DFT results

- SrHfO3 (No. 12): DFT-r2SCAN (remark: doubtful: two programs disagree under PBEsol) lattice constant a 11.61 Å
- SnPbGe2Te6 (No. 149), -1% equibiaxial strain in (0001): r²SCAN+rVV10 lattice constant a 7.159 Å, length of lattice vector c 7.396 Å, density 6.256 g/cc, average nearest-neighbor distance ⟨d_NN⟩ 2.653 Å, shortest Te–neighbor distance in the first coordination shell 2.576 Å, longest Te–neighbour distance in the first coordination sphere 2.576 Å
- TiSiC2 (No. 160), [0001] axis strained uniaxially by -1%: DFT-r2SCAN lattice constant a 3.190 Å, length of lattice vector c 15.87 Å, density 3.560 g/cc, average nearest-neighbor distance ⟨d_NN⟩ 1.924 Å, shortest C–neighbor distance in the first coordination shell 1.886 Å, longest C–neighbour distance in the first coordination sphere 2.067 Å
- MgZn2S2Te (No. 44), [100] axis strained uniaxially by -1.6%: DFT-r2SCAN lattice constant a 3.968 Å, unit-cell parameter b 4.082 Å, length of lattice vector c 17.29 Å, density 4.112 g/cc, average nearest-neighbor distance ⟨d_NN⟩ 2.423 Å, shortest S–neighbor distance in the first coordination shell 2.371 Å
- ZnO (No. 156): DFT-r2SCAN lattice constant a 3.229 Å, length of lattice vector c 15.69 Å, density 5.724 g/cc, average nearest-neighbor distance ⟨d_NN⟩ 1.971 Å; vs experiment: ZnO (wurtzite, P63mc): density = 5.675 g/cm³ (298 K, X-ray)
- SrCdCu4O6 (No. 25): DFT-r2SCAN lattice constant a 3.964 Å, unit-cell parameter b 10.74 Å, length of lattice vector c 3.531 Å, density 6.076 g/cc, average nearest-neighbor distance ⟨d_NN⟩ 1.967 Å, shortest Cd–neighbor distance in the first coordination shell 2.199 Å
- Zr2N2Se (No. 12): DFT-HSE06 lattice constant a 3.633 Å, length of lattice vector c 6.632 Å, density 6.338 g/cc, average nearest-neighbor distance ⟨d_NN⟩ 2.295 Å, average distance from Zr to its 4 nearest neighbors 2.146 Å
- ZrTi2Ni3Si3 (No. 156), +3% equibiaxial strain in (0001): DFT-r2SCAN lattice constant a 4.093 Å, length of lattice vector c 9.604 Å, density 5.331 g/cc, average nearest-neighbor distance ⟨d_NN⟩ 2.387 Å, shortest Zr–neighbor distance in the first coordination shell 2.510 Å, longest Zr–neighbour distance in the first coordination sphere 2.514 Å
- Nb2In (I4/mmm): DFT-r2SCAN lattice constant a 3.498 Å, length of lattice vector c 9.494 Å, density 8.595 g/cc, average nearest-neighbor distance ⟨d_NN⟩ 2.872 Å
- BiSbIn2O6 (No. 31), [001] axis strained uniaxially by +2%: DFT-r2SCAN lattice constant a 7.996 Å, unit-cell parameter b 6.092 Å, length of lattice vector c 5.629 Å, density 7.949 g/cc, average nearest-neighbor distance ⟨d_NN⟩ 2.111 Å, shortest Bi–neighbor distance in the first coordination shell 2.154 Å
- Si2CGe (No. 42): DFT-r2SCAN lattice constant a 3.495 Å, unit-cell parameter b 8.845 Å, length of lattice vector c 8.465 Å, density 3.574 g/cc, average nearest-neighbor distance ⟨d_NN⟩ 1.958 Å, average distance from Ge to its 2 nearest neighbors 2.057 Å
- Cd3In2GaP3Se3 (Cm), at 3 GPa: DFT-HSE06 lattice constant a 7.096 Å, unit-cell parameter b 12.30 Å, length of lattice vector c 7.268 Å, density 5.351 g/cc, average nearest-neighbor distance ⟨d_NN⟩ 2.472 Å, shortest Cd–neighbor distance in the first coordination shell 2.502 Å
- Cu2PSe4 (I-42m): DFT-r2SCAN lattice constant a 5.669 Å, length of lattice vector c 9.805 Å, density 4.995 g/cc, average nearest-neighbor distance ⟨d_NN⟩ 2.281 Å
- Ba2LaNbO6 (No. 87): DFT-HSE06 lattice constant a 6.062 Å, length of lattice vector c 8.729 Å, density 6.239 g/cc, average nearest-neighbor distance ⟨d_NN⟩ 2.187 Å, shortest La–neighbor distance in the first coordination shell 2.368 Å, longest La–neighbour distance in the first coordination sphere 2.386 Å
- MgCuZnCdSe4 (No. 82), under 6 GPa: DFT-r2SCAN lattice constant a 5.684 Å, length of lattice vector c 11.10 Å, density 5.388 g/cc, average nearest-neighbor distance ⟨d_NN⟩ 2.389 Å, shortest Se–neighbor distance in the first coordination shell 2.333 Å, longest Se–neighbour distance in the first coordination sphere 2.571 Å
- AlB3N4 (No. 115): DFT-r2SCAN lattice constant a 2.671 Å, length of lattice vector c 7.766 Å, density 3.461 g/cc, average nearest-neighbor distance ⟨d_NN⟩ 1.626 Å, shortest N–neighbor distance in the first coordination shell 1.598 Å, longest N–neighbour distance in the first coordination sphere 1.606 Å
- Al3NPAs (Imm2): DFT-r2SCAN lattice constant a 3.676 Å, unit-cell parameter b 3.679 Å, length of lattice vector c 15.14 Å, density 3.257 g/cc, average nearest-neighbor distance ⟨d_NN⟩ 2.183 Å, shortest N–neighbor distance in the first coordination shell 2.025 Å
- ordered Mg0.4Cd0.6S0.6Te0.4 (No. 160): DFT-r2SCAN lattice constant a 4.298 Å, length of lattice vector c 52.90 Å, density 4.340 g/cc, average nearest-neighbor distance ⟨d_NN⟩ 2.571 Å
- SrTa2S5O (No. 8), [001] axis strained uniaxially by -1%: DFT-r2SCAN lattice constant a 6.278 Å, unit-cell parameter b 10.28 Å, length of lattice vector c 6.223 Å, density 5.189 g/cc, average nearest-neighbor distance ⟨d_NN⟩ 2.284 Å, shortest S–neighbor distance in the first coordination shell 2.419 Å
- ZrAu2CuZn2 (No. 12): DFT-r2SCAN lattice constant a 7.578 Å, unit-cell parameter b 4.386 Å, length of lattice vector c 5.923 Å, density 11.46 g/cc, average nearest-neighbor distance ⟨d_NN⟩ 2.652 Å, average distance from Zr to its 14 nearest neighbors 3.008 Å
- romarchite (SnO), [110] axis strained uniaxially by -2%: r²SCAN+D3(BJ) lattice constant a 3.758 Å, length of lattice vector c 4.816 Å, density 6.579 g/cc, average nearest-neighbor distance ⟨d_NN⟩ 2.207 Å, shortest O–neighbor distance in the first coordination shell 2.207 Å, longest O–neighbour distance in the first coordination sphere 2.207 Å; vs experiment: unstrained SnO (B10 type, P4/nmm): a = 3.81, c = 4.82 Å; unstrained SnO (tetragonal, PbO (red) type, P4/nmm): density = 6.25 g/cm³
- LuTlSe2 (No. 166): DFT-PBEsol lattice constant a 4.029 Å, length of lattice vector c 22.90 Å, density 8.314 g/cc, average nearest-neighbor distance ⟨d_NN⟩ 2.911 Å; vs experiment: a = 4.11, c = 23.22 Å (α-NaFeO2 type)
- Ba2ZnH6 (No. 164), +1.2% equibiaxial strain in (0001): DFT-r2SCAN lattice constant a 5.588 Å, length of lattice vector c 4.535 Å, density 4.685 g/cc, average nearest-neighbor distance ⟨d_NN⟩ 2.051 Å, shortest Ba–neighbor distance in the first coordination shell 2.729 Å, longest Ba–neighbour distance in the first coordination sphere 2.888 Å
- CdY2Ag (No. 123), -1.2% equibiaxial strain in (001): DFT-r2SCAN lattice constant a 3.620 Å, length of lattice vector c 7.573 Å, density 6.661 g/cc, average nearest-neighbor distance ⟨d_NN⟩ 3.158 Å, shortest Ag–neighbor distance in the first coordination shell 3.131 Å, longest Ag–neighbour distance in the first coordination sphere 3.131 Å